DFT results

[r²SCAN] low-density a-InGaZnO4 (ρ = 5.24 g/cm³), O atom (bonded to 1 Ga and 3 Zn; to 1 Ga and 2 Zn without the defect; 2.87 Å from the defect) at an O vacancy holding one H (charge +1; as H on metal; the missing O was bonded to 1 In, 2 Ga and 1 Zn; nearest metals Ga at 2.0 Å, Ga at 2.0 Å, Zn at 2.1 Å, In at 2.4 Å and Zn at 3.7 Å) (remark: not checked against measurements; a learned potential made the glass; the structure isn't a minimum in HSE06; without the cell's charged background, about 0.2 eV higher per unit of positive charge; with the core hole its sign may differ): initial-state O 1s binding-energy shift (relative to its element's mean in the defect-free film) = 0.49 eV, initial-state O 1s binding-energy shift (relative to the same atom without the defect) = 0.57 eV